Simulation summary

When ordered Ca$_{0.25}$Sr$_{0.75}$S in P4/mmm is calculated with M11-L, the hole mass (harmonic mean over directions) is 0.646 m_e. We ran r2SCAN on Mg$_{2}$La$_{3}$In in Cmmm and found that its resistivity at 300 K is 123.3 μΩ cm. When WSeTe in C2/m (-2% isotropic strain within the (100) plane) is calculated with rVV10, the density of states within about 0.2 eV of the Fermi level is 0.280 states/eV per atom, the energy relative to the unstrained cell is 11.06 meV/atom and the mean in-plane stress, positive in tension is -3.579 GPa. We ran PBEsol on LuPtSi in Pnma and found that its bulk modulus is 155 GPa. When ordered Mg$_{0.25}$Cd$_{0.5}$Hg$_{0.25}$Se in Amm2 is calculated with PET-OMat-S+D3(BJ) (machine-learned potential), the shear modulus (Hill average) is 14.08 GPa, the Young's modulus (Hill average) is 38.56 GPa, the Poisson's ratio (Hill average) is 0.369, the longitudinal speed of sound in a polycrystal is 3.466 km/s, the transverse speed of sound in a polycrystal is 1.580 km/s and the elastic Debye temperature is 174.2 K. We ran RS-DDH on GeAl2O4 in Ama2 and found that its calculated band gap is 6.56 eV. When NaAlAsH in P6$_{3}$mc is calculated with PBEsol (remark: without LO-TO splitting), the highest zone-center phonon is 1604 cm-1. When ZnGa2SiAs4 in I-42m (+1% biaxial strain in the (100) plane) is calculated with HSE06, the calculated band gap is 1.51 eV. We ran LDA on KAg$_{2}$PSe$_{4}$ in I$\bar{4}$2m (remark: doubtful: it includes the strain energy of another functional's geometry) and found that its formation energy is -0.30 eV/atom. We ran r2SCAN on Pb$_{2}$AlTaO$_{6}$ in Fm$\bar{3}$m and found that its calculated band gap is 3.21 eV. When MgTiAu$_{4}$ in Cmmm is calculated with PET-OMAD-S (machine-learned potential), the shear modulus (Hill average) is 48.48 GPa, the Young's modulus (Hill average) is 130.2 GPa, the Poisson's ratio (Hill average) is 0.343, the longitudinal speed of sound in a polycrystal is 3.771 km/s, the transverse speed of sound in a polycrystal is 1.842 km/s and the elastic Debye temperature is 241.2 K. When ZrV$_{2}$Ga$_{4}$ in I4/mmm is calculated with r2SCAN+SOC, the density of states within about 0.2 eV of the Fermi level is 0.332 states/eV per atom.